First-principles data

a-InGaZnO (In:Ga:Zn = 3:1:1), O atom (neighbours Zn at 2.01 Å (which has 4 O), In at 2.12 Å (5 O), In at 2.15 Å (5 O), In at 2.18 Å (5 O)), quenched sample no. 6, free of defects, convolved with a 1 eV broadening function, energies calibrated on the observed peak of ZnO; r²SCAN with half a core hole (remark: such values missed their lab check; a learned potential made the glass); oxygen K-edge XAS onset (0.25 Mb cross-section threshold) 532.02 eV; spectral centroid E_c of the oxygen K-edge absorption in the range 528 to 548 eV 538.57 eV; O K-edge XAS peak position (1st of 2 peaks) 534.2 eV; position of the 2nd of 2 oxygen K-edge absorption peaks 538.4 eV
a-InGaZnO4 at a low density of 5.24 g/cm³, O atom (neighbours Ga at 1.87 Å (which has 4 O), In at 2.03 Å (5 O), In at 2.19 Å (5 O); 2.39 Å from the defect) at an O vacancy (charge +2; the missing O was bonded to 1 In and 2 Zn; nearest metals Zn at 2.2 Å, In at 2.4 Å, Zn at 3.0 Å, Ga at 3.1 Å and Ga at 3.2 Å), broadened by 1 eV, energy scale aligned to the experimental peak of ZnO; r²SCAN with a full core hole (remark: such values missed their lab check; a learned potential made the glass); oxygen K-edge XAS onset (0.25 Mb cross-section threshold) 530.83 eV; spectral centroid E_c of the oxygen K-edge absorption in the range 528 to 548 eV 538.16 eV; O K-edge XAS peak position (1st of 2 peaks) 532.6 eV; position of the 2nd of 2 oxygen K-edge absorption peaks 536.2 eV
amorphous gallium-zinc oxide (1:5 Ga:Zn), O atom (neighbours Ga at 1.83 Å (which has 4 O), Zn at 1.94 Å (4 O), Zn at 1.98 Å (5 O)), quenched sample no. 5, free of defects, convolved with a 1 eV broadening function, energies calibrated on the observed peak of ZnO; r²SCAN with a full core hole (remark: such values missed their lab check; a learned potential made the glass); oxygen K-edge XAS onset (0.25 Mb cross-section threshold) 532.15 eV; spectral centroid E_c of the oxygen K-edge absorption in the range 528 to 548 eV 538.55 eV; O K-edge XAS peak position (1st of 3 peaks) 535.7 eV; position of the 2nd of 3 oxygen K-edge absorption peaks 544.1 eV; position of the 3rd of 3 oxygen K-edge X-ray absorption peaks 546.7 eV
amorphous In-Zn oxide (In:Zn = 1:2), O atom (neighbours In at 2.05 Å (which has 4 O), In at 2.15 Å (5 O), In at 2.27 Å (5 O); 2.35 Å from the defect) at an O vacancy (charge +2; the missing O was bonded to 2 In and 2 Zn; nearest metals Zn at 2.2 Å, In at 2.5 Å, Zn at 2.6 Å, In at 2.6 Å and Zn at 3.3 Å), 1 eV broadening, energy scale calibrated to ZnO's measured peak; LAK with a full core hole on r²SCAN geometries (remark: such values missed their lab check; a learned potential made the glass); oxygen K-edge XAS onset (0.25 Mb cross-section threshold) 530.77 eV; spectral centroid E_c of the oxygen K-edge absorption in the range 528 to 548 eV 537.62 eV; O K-edge XAS peak position (1st of 3 peaks) 532.3 eV; position of the 2nd of 3 oxygen K-edge absorption peaks 535.2 eV; position of the 3rd of 3 oxygen K-edge X-ray absorption peaks 539.2 eV
amorphous indium-gallium oxide (1:2 In:Ga), O atom (neighbours Ga at 1.98 Å (which has 5 O), In at 2.13 Å (5 O), Ga at 2.14 Å (6 O), In at 2.22 Å (6 O)), quenched sample no. 2, free of defects, convolved with a 1 eV broadening function, energies calibrated on the observed peak of ZnO; LAK with a full core hole on r²SCAN geometries (remark: such values missed their lab check; a learned potential made the glass); oxygen K-edge XAS onset (0.25 Mb cross-section threshold) 532.00 eV; spectral centroid E_c of the oxygen K-edge absorption in the range 528 to 548 eV 538.45 eV; O K-edge XAS peak position (1st of 3 peaks) 533.7 eV; position of the 2nd of 3 oxygen K-edge absorption peaks 535.3 eV; position of the 3rd of 3 oxygen K-edge X-ray absorption peaks 537.9 eV
a-InGaZnO (In:Ga:Zn = 1:4:1), O atom (neighbours Ga at 1.85 Å (which has 4 O), Ga at 1.87 Å (4 O), In at 2.28 Å (6 O); 2.49 Å from the defect) at an O vacancy (charge 0; the missing O was bonded to 2 Ga and 1 Zn; nearest metals Ga at 1.6 Å, Zn at 1.7 Å, Ga at 2.2 Å, Ga at 2.6 Å and In at 3.3 Å), broadened by 1 eV, energy scale aligned to the experimental peak of ZnO; LAK with a full core hole on r²SCAN geometries (remark: such values missed their lab check; a learned potential made the glass); oxygen K-edge XAS onset (0.25 Mb cross-section threshold) 531.89 eV; spectral centroid E_c of the oxygen K-edge absorption in the range 528 to 548 eV 538.55 eV; O K-edge XAS peak position (1st of 3 peaks) 534.0 eV; position of the 2nd of 3 oxygen K-edge absorption peaks 539.5 eV; position of the 3rd of 3 oxygen K-edge X-ray absorption peaks 542.5 eV
amorphous In-Zn oxide (In:Zn = 1:5), mean spectrum of 8 random O atoms, defect-free, quenched sample 3, 1 eV broadening, energy scale calibrated to ZnO's measured peak; r²SCAN with half a core hole (remark: such values missed their lab check; a learned potential made the glass); oxygen K-edge XAS onset (0.25 Mb cross-section threshold) 531.73 eV; spectral centroid E_c of the oxygen K-edge absorption in the range 528 to 548 eV 538.83 eV; O K-edge XAS peak position (1st of 2 peaks) 533.9 eV; position of the 2nd of 2 oxygen K-edge absorption peaks 537.2 eV
amorphous indium-gallium oxide (1:5 In:Ga), O atom (neighbours Ga at 1.80 Å (which has 4 O), Ga at 1.82 Å (3 O); 2.64 Å from the defect) at an O vacancy (charge 0; the missing O was bonded to 1 In and 2 Ga; nearest metals Ga at 1.3 Å, Ga at 1.8 Å, In at 2.4 Å, Ga at 3.3 Å and Ga at 3.6 Å), broadened by 1 eV, energy scale aligned to the experimental peak of ZnO; LAK with a full core hole on r²SCAN geometries (remark: such values missed their lab check; a learned potential made the glass); oxygen K-edge XAS onset (0.25 Mb cross-section threshold) 531.44 eV; spectral centroid E_c of the oxygen K-edge absorption in the range 528 to 548 eV 538.91 eV; O K-edge XAS peak position (1st of 4 peaks) 533.0 eV; position of the 2nd of 4 oxygen K-edge absorption peaks 535.5 eV; position of the 3rd of 4 oxygen K-edge X-ray absorption peaks 538.5 eV; O K-edge NEXAFS peak position (4th of 4) 544.6 eV
amorphous indium-zinc oxide (5:1 In:Zn), hydroxyl's O at interstitial H (charge +1); r²SCAN with a full core hole (remark: such values missed their lab check; a learned potential made the glass; some sites include a lasting rearrangement of the glass); onset energy E_onset of the O K absorption edge at 0.25 Mb (average of 28 site values, 1 eV broadening, calibrated against the measured ZnO peak) 533.17 eV; O K-edge onset (σ = 0.25 Mb, 1 eV broadening, calibrated to expt. ZnO peak, min. of 28 sites) 532.69 eV; maximum O K-edge absorption onset over 28 sites (cross-section threshold 0.25 Mb, 1 eV broadening, calibrated to the measured ZnO peak) 533.73 eV; spread (1 s.d.) of the X-ray absorption onset at the oxygen K edge among 28 sites 0.26 eV; ⟨E_onset⟩ of O K-edge XAS over the 6 sites bound to 2 In and 1 Zn (σ = 0.25 Mb, 1 eV smearing, energy scale set by the measured ZnO peak) 533.28 eV; O K-edge XAS onset energy averaged over the 17 sites coordinated by 3 In (at a cross section of 0.25 Mb, broadened by 1 eV, aligned to the experimental ZnO peak) 533.15 eV
a-InGaZnO (In:Ga:Zn = 2:3:1), O atom (neighbours Ga at 1.90 Å (which has 5 O), Ga at 1.98 Å (4 O), In at 2.11 Å (5 O), Zn at 2.20 Å (5 O); 2.47 Å from the defect) at an O vacancy (charge 0; the missing O was bonded to 2 In and 2 Ga; nearest metals Ga at 1.6 Å, In at 1.8 Å, In at 2.5 Å, Ga at 2.8 Å and Zn at 2.9 Å), broadened by 1 eV, energy scale aligned to the experimental peak of ZnO; LAK with a full core hole on r²SCAN geometries (remark: such values missed their lab check; a learned potential made the glass); oxygen K-edge XAS onset (0.25 Mb cross-section threshold) 531.96 eV; spectral centroid E_c of the oxygen K-edge absorption in the range 528 to 548 eV 538.46 eV; O K-edge XAS peak position (1st of 3 peaks) 535.2 eV; position of the 2nd of 3 oxygen K-edge absorption peaks 539.5 eV; position of the 3rd of 3 oxygen K-edge X-ray absorption peaks 545.5 eV
a-InGaZnO (In:Ga:Zn = 5:1:3), O atom (neighbours Ga at 1.85 Å (which has 4 O), Zn at 2.04 Å (4 O), In at 2.11 Å (5 O), Zn at 2.26 Å (4 O); 3.52 Å from the defect) at an O vacancy (charge +2; the missing O was bonded to 1 In, 1 Ga and 1 Zn; nearest metals Ga at 1.8 Å, Zn at 2.1 Å, In at 2.4 Å, Zn at 3.3 Å and In at 3.4 Å), broadened by 1 eV, energy scale aligned to the experimental peak of ZnO; LAK with a full core hole on r²SCAN geometries (remark: such values missed their lab check; a learned potential made the glass); oxygen K-edge XAS onset (0.25 Mb cross-section threshold) 532.16 eV; spectral centroid E_c of the oxygen K-edge absorption in the range 528 to 548 eV 538.37 eV; O K-edge XAS peak position (1st of 2 peaks) 536.5 eV; position of the 2nd of 2 oxygen K-edge absorption peaks 542.2 eV
amorphous Ga-Zn oxide (Ga:Zn = 5:1), O atom (neighbours Ga at 1.83 Å (which has 4 O), Ga at 1.88 Å (5 O), Zn at 2.04 Å (5 O), Ga at 2.13 Å (5 O)), defect-free, quenched sample 6, 1 eV broadening, energy scale calibrated to ZnO's measured peak; LAK with a full core hole on r²SCAN geometries (remark: such values missed their lab check; a learned potential made the glass); oxygen K-edge XAS onset (0.25 Mb cross-section threshold) 533.15 eV; spectral centroid E_c of the oxygen K-edge absorption in the range 528 to 548 eV 539.15 eV; O K-edge XAS peak position (1st of 2 peaks) 535.0 eV; position of the 2nd of 2 oxygen K-edge absorption peaks 540.0 eV
amorphous gallium-zinc oxide (1:2 Ga:Zn), O atom (neighbours Ga at 1.86 Å (which has 4 O), Ga at 1.91 Å (5 O), Zn at 1.94 Å (4 O)), quenched sample no. 6, free of defects, convolved with a 1 eV broadening function, energies calibrated on the observed peak of ZnO; r²SCAN with half a core hole (remark: such values missed their lab check; a learned potential made the glass); oxygen K-edge XAS onset (0.25 Mb cross-section threshold) 532.68 eV; spectral centroid E_c of the oxygen K-edge absorption in the range 528 to 548 eV 539.06 eV; O K-edge XAS peak position (1st of 2 peaks) 535.0 eV; position of the 2nd of 2 oxygen K-edge absorption peaks 536.9 eV
a-InGaZnO (In:Ga:Zn = 1:2:1), O atom (neighbours Ga at 1.91 Å (which has 3 O), In at 2.09 Å (6 O), In at 2.10 Å (6 O); 3.18 Å from the defect) at an O vacancy (charge 0; the missing O was bonded to 1 In and 2 Ga; nearest metals Ga at 1.5 Å, Ga at 1.8 Å, In at 2.9 Å, In at 2.9 Å and Zn at 3.2 Å), broadened by 1 eV, energy scale aligned to the experimental peak of ZnO; r²SCAN with half a core hole (remark: such values missed their lab check; a learned potential made the glass); oxygen K-edge XAS onset (0.25 Mb cross-section threshold) 531.26 eV; spectral centroid E_c of the oxygen K-edge absorption in the range 528 to 548 eV 538.66 eV; O K-edge XAS peak position (1st of 2 peaks) 533.3 eV; position of the 2nd of 2 oxygen K-edge absorption peaks 539.3 eV
amorphous gallium-zinc oxide (2:1 Ga:Zn), O atom (neighbours Ga at 1.84 Å (which has 4 O), Ga at 1.84 Å (4 O), Zn at 2.05 Å (4 O); 2.13 Å from the defect) at an O vacancy (charge +2; the missing O was bonded to 1 Ga and 2 Zn; nearest metals Ga at 1.9 Å, Zn at 2.9 Å, Ga at 2.9 Å, Zn at 3.0 Å and Zn at 3.1 Å), broadened by 1 eV, energy scale aligned to the experimental peak of ZnO; r²SCAN with half a core hole (remark: such values missed their lab check; a learned potential made the glass); oxygen K-edge XAS onset (0.25 Mb cross-section threshold) 532.39 eV; spectral centroid E_c of the oxygen K-edge absorption in the range 528 to 548 eV 539.26 eV; O K-edge XAS peak position (1st of 3 peaks) 534.0 eV; position of the 2nd of 3 oxygen K-edge absorption peaks 536.6 eV; position of the 3rd of 3 oxygen K-edge X-ray absorption peaks 542.1 eV
amorphous indium-zinc oxide (1:1 In:Zn), O atom (of a hydroxyl; neighbours In at 2.07 Å (which has 5 O), In at 2.30 Å (6 O), In at 2.47 Å (6 O); H at 1.010 Å; 1.01 Å from the defect) at interstitial H (charge +1; as a hydroxyl; nearest metals In at 2.6 Å, Zn at 2.6 Å, In at 2.6 Å, In at 2.7 Å and In at 3.2 Å), broadened by 1 eV, energy scale aligned to the experimental peak of ZnO; r²SCAN with a full core hole (remark: such values missed their lab check; a learned potential made the glass); oxygen K-edge XAS onset (0.25 Mb cross-section threshold) 532.41 eV; spectral centroid E_c of the oxygen K-edge absorption in the range 528 to 548 eV 539.64 eV; O K-edge XAS peak position (1st of 3 peaks) 535.5 eV; position of the 2nd of 3 oxygen K-edge absorption peaks 539.8 eV; position of the 3rd of 3 oxygen K-edge X-ray absorption peaks 541.5 eV
amorphous indium-gallium oxide (2:1 In:Ga), O atom (neighbours Ga at 2.08 Å (which has 5 O), In at 2.14 Å (6 O), In at 2.19 Å (6 O), In at 2.22 Å (6 O)), quenched sample no. 6, free of defects, convolved with a 1 eV broadening function, energies calibrated on the observed peak of ZnO; r²SCAN with a full core hole (remark: such values missed their lab check; a learned potential made the glass); oxygen K-edge XAS onset (0.25 Mb cross-section threshold) 531.87 eV; spectral centroid E_c of the oxygen K-edge absorption in the range 528 to 548 eV 538.36 eV; O K-edge XAS peak position (1st of 3 peaks) 533.6 eV; position of the 2nd of 3 oxygen K-edge absorption peaks 538.4 eV; position of the 3rd of 3 oxygen K-edge X-ray absorption peaks 546.4 eV
amorphous Ga-Zn oxide (Ga:Zn = 1:1), O atom (neighbours Ga at 1.99 Å (which has 5 O), Zn at 2.00 Å (6 O), Zn at 2.04 Å (4 O), Ga at 2.05 Å (5 O)), defect-free, quenched sample 4, 1 eV broadening, energy scale calibrated to ZnO's measured peak; LAK with a full core hole on r²SCAN geometries (remark: such values missed their lab check; a learned potential made the glass); oxygen K-edge XAS onset (0.25 Mb cross-section threshold) 532.07 eV; spectral centroid E_c of the oxygen K-edge absorption in the range 528 to 548 eV 538.93 eV; O K-edge XAS peak position (1st of 2 peaks) 533.7 eV; position of the 2nd of 2 oxygen K-edge absorption peaks 539.8 eV